At the r2SCAN level, an Sb atom inserted into amorphous Si2N2O (in the +1 charge state, mean over the most stable site of each cell) (remark: this method missed its lab check; a learned potential made the glass; the guest binds to a flaw of the glass in some cells) shows a separation of the antimony atom from its closest neighbor of 2.00 Å.

According to r2SCAN, Ge-site Sb impurity at the 30-degree Shockley partial dislocation in germanium (space group Fd-3m, #227) (Burgers vector 1/6⟨112⟩, line along ⟨110⟩, glide plane (111), core structure: glide set, with its core atoms paired along the line, one defect per 16.1 Å of line) has a dNN(Sb) at the dislocation core, q = +1 of 2.66 Å, a Löwdin charge on Sb at the dislocation core in charge state +1 of 0.32 e, a core-centre distance of the minimum-energy site, charge +1 of 2.1 Å and a ΔV/V (Voronoi) of its most favorable site in the clean core (q = +1) of 8.5 %.

At the r2SCAN level, Si-site Sb at a full 60° dislocation in silicon (space group Fd-3m, #227) (Burgers vector 1/2⟨110⟩, line along ⟨110⟩, glide plane (111), core structure: glide set, with a 5/7 ring and its core atoms paired along the line, one defect per 15.4 Å of line) shows a nearest-neighbour distance of Sb in the bulk, charge state +1 of 2.56 Å and a Löwdin charge of Sb in the bulk, charge state +1 of 0.34 e.

According to PBEsol, Sb on W's site at the 1/2⟨111⟩ edge dislocation in W (space group Im-3m) (Burgers vector 1/2⟨111⟩, line along ⟨112⟩, glide plane (110), one defect per 7.7 Å of line) has a bulk value of the shortest Sb bond length of 2.78 Å and a Löwdin partial charge of Sb in bulk material of 0.11 e.

According to r2SCAN, antimony interstitial in methylated silica glass (SiCOH) with two methyls per three silicon atoms (in the +1 charge state, mean over the most stable site of each cell) (remark: this method missed its lab check; the glass is a bond-switching model) has a separation of the antimony atom from its closest neighbor of 1.71 Å.

According to r2SCAN, Sb interstitial in hydrogenated amorphous silicon nitride (a-SiN:H, 20 at.% H) (in the +2 charge state, mean over the most stable site of each cell) (remark: this method missed its lab check; the glass is a bond-switching model; the guest binds to a flaw of the glass in some cells) has a separation of the antimony atom from its closest neighbor of 2.06 Å.